{"compound": "the reaction CH2CCH2O* → CH2CCH2* + O* on Co(0001)", "method": "RPBE//rev-vdW-DF2", "transition-state energy relative to the adsorbed reactant [eV]": 0.50}
{"compound": "adsorbed bismuth cluster of 2 atoms on single-layer MoTe2", "system": "not reacted with the substrate", "method": "HSE06+D3(BJ)//r²SCAN+rVV10", "remark": "the same calculation in r2SCAN+rVV10 missed its lab check", "ΔE(upright or heaped − flat-lying) [eV]": 0.22}
{"compound": "α-quartz SiO2", "system": "Zr–Ga defect pair (Zr_{Si}–Ga_{Si}), overall spin moment 2 μB when the defect charge is +1, 1 μB when it is 0, metastable arrangement when it is +1", "method": "DD-r²SCAN + one-dimensional multiphonon theory with HSE06 coupling", "remark": "the same atoms are lower as another defect; from an extrapolated curve; near or past the s-wave limit, so it only shows fast capture; such values missed their lab check badly, and real capture can be far faster", "hole capture cross-section σ_p at 300 K via direct multiphonon emission, defect charge q = 0 before capture [cm²]": 1.7e-14}
{"compound": "SnSSe stacked AbC CaB on a SnS2 layer, its Se side down and S side up (Se-Sn-S)", "system": "site letters run upward, cations lowercase and anions uppercase, layers constrained to equal in-plane lattice constants", "method": "HSE06-D3(BJ) on r²SCAN+rVV10 geometries", "remark": "not checked against measurements", "potential step (top vacuum minus bottom vacuum) [mV]": -341.0}
{"compound": "Pca2₁ Hf0.5Zr0.5O2 with 12.5% Sc on cation sites, compensated by vacancies on 3.12% of O sites", "system": "uniform switching through the tetragonal structure, (111) film, ε_biax = +2%, one quasirandom Hf14Zr14Sc4O62 cell", "method": "r²SCAN+rVV10", "remark": "the polar phase is strongly distorted", "volume per cation at the transition state [Å3]": 33.82, "theoretical energy gap (at the transition state) [eV]": 4.21}
{"compound": "tetragonal (P42/nmc) ZrO2 with Al on 12.5% of the cation sites and compensating vacancies on 3.12% of the O sites", "system": "clamped to the polar phase's (001) plane at +2% biaxial strain, in its own lowest orientation, one quasi-random Zr28Al4O62 cell", "method": "r²SCAN+rVV10", "remark": "this method missed its lab check; the tetragonal cell is distorted, and is tetragonal only on average", "average low-frequency dielectric constant at constant strain": 27.6, "clamped static out-of-plane κ for a fourfold axis lying in the film plane": 31.6, "smallest principal value of ε_r^S (static)": 18.8, "intermediate principal value of the clamped static dielectric tensor": 31.1, "largest principal static ε_r at constant strain": 33.0}
{"compound": "amorphous In-Ga-O with In:Ga = 2:1", "system": "In atom (bonded to 7 O at 2.10 to 2.43 Å), non-defective cell, melt-quench realization 4", "method": "LAK on r²SCAN geometries", "remark": "such values missed their lab check, which had only other elements; a learned potential made the glass; the sign means little, as η is near 1", "nuclear quadrupole interaction constant C_Q(¹¹⁵In) [MHz]": -222}
{"compound": "interstitial H near the interface of Al2O3 on As-terminated GaAs(001)", "system": "7.3 Å into the GaAs from interface 2, the lower As-terminated (001) face of GaAs against Al2O3, bonded to 1 As + 1 Ga at charge +1, bonded to 1 Ga at charge -1", "method": "HSE06", "remark": "one site in one model; a metastable level; its depth differs with its charge; this method missed its lab check; includes rebonding", "total mass-weighted displacement, 0/-1 [amu^½ Å]": 10.5}
{"compound": "hydroxylated hexagonal La2O3(0001) with a surface OH concentration of 10.0 × 10¹⁴ cm⁻²", "system": "B atom (in B2H6; bonded to 3 H, and to O of the surface) of reacted B2H6 (rearranged), at a coverage of 0.83/nm²", "method": "r²SCAN on r²SCAN+rVV10 geometries", "remark": "one of several forms of this termination; the surface is metastable, as it has a lower form; other products may be lower; a little less sure, as it converged slowly", "net Bader charge of the core-ionized boron atom, core-hole charge included [e]": 0.68, "Bader electrons gained by the adsorbate upon core-hole creation (overestimates the charge transfer)": 0.51}
{"compound": "bare Cu(100)", "system": "N atom (in C6H18N3Sn; bonded to 2 C and Sn; one of 2 alike) of reacted Sn(NMe2)4 (split into C6H18N3Sn (on Cu) and C2H6N (on Cu)), coverage 0.99 per nm²", "method": "RPBE ΔSCF on r²SCAN+rVV10 geometries", "remark": "its lab check passed, but had no case like this; other products may be lower", "binding energy of the N 1s photoemission line (zero at the Fermi level, calibrated using one measured line) [eV]": 397.58}
{"compound": "ZrHfO4", "space_group": "Pc", "system": "Sr–Si defect pair (Sr_{Hf}–Si_{Hf}), polar orthorhombic phase, Hf and Zr in alternate (001) planes, charge -1, spin 1/2, about C1 symmetry, nucleus: Zr with 7 O at 2.06 to 2.34 Å, 2.15 Å from the atom with the most spin", "method": "PBEsol on HSE06 geometries", "remark": "this charge is never the stable one; the isotropic part is numerically unsure by about 3 MHz; the isotropic part lacks core polarization", "isotropic hyperfine parameter a for zirconium-91 [MHz]": 0.58}
{"compound": "hydroxylated (-111) surface of monoclinic HfO2 with 2.3 terminal OH/nm² and 2.3 bridging OH/nm²", "system": "band of the O-H stretch of hydrogen-bonded OH bonded to two Hf (the lower in wavenumber of 2 such; one mode per cell) at the reacting site before the step O-H* + O-MoO2Cl* → (O)2MoO2* + HCl (earlier: MoO2Cl2 binds at O-H and loses Cl as HCl), in-plane cell area of 1.3 nm²", "method": "rev-vdW-DF2", "remark": "such values missed their lab check in r2SCAN+rVV10; other bonds also changed, which the equation doesn't show", "band position (harmonic approximation) [cm^-1]": 3066}
{"compound": "interstitial hydrogen in amorphous indium magnesium oxide (In:Mg = 5:1)", "system": "avg. of 5 sites, 1 In + 2 Mg around the O of the OH group", "method": "HSE06", "remark": "a learned potential made the glass; not checked against measurements", "lowest single-hop barrier for proton transfer to another O, charge +1 [eV]": 0.69}
{"compound": "bare β-Si3N4(0001)", "system": "F atom (bonded to C, and to Si of the surface) of intact adsorbed hexafluorobutadiene, coverage 0.67 per nm²", "method": "r²SCAN ΔSCF on r²SCAN+rVV10 geometries", "remark": "its lab check passed, but had no case like this; the surface is metastable, as it has a lower form; at best metastable, as a reacted form is lower; less sure, as electrons probably drifted into a level that the hole pulls down", "BE(F 1s) relative to E_vac of the surface prior to adsorption (single-line experimental calibration) [eV]": 695.32}
{"compound": "FeCl2 (10-14)", "system": "reaction Fe(CO)2* + 2 Cl* → Fe vacancy + FeCl2(CO)2(g) at a top Fe atom (originally bonded to 5 Cl), surface area of 1.50 nm² per cell", "method": "RPBE//r²SCAN+rVV10", "remark": "not checked against measurements; includes a rearrangement of the surface; its electronic state is in doubt; the vacancy's form may be peculiar to r2SCAN+rVV10", "ΔE_des of the etch product [eV]": -0.73}
{"compound": "amorphous In-Ga-O with In:Ga = 1:2", "system": "O atom (bonded to 2 In and 2 Ga at 2.06 to 2.23 Å), non-defective cell, melt-quench realization 5", "method": "r²SCAN with semicore states", "remark": "such values missed their lab check; a learned potential made the glass", "NQCC C_Q for ¹⁷O [MHz]": 2.44}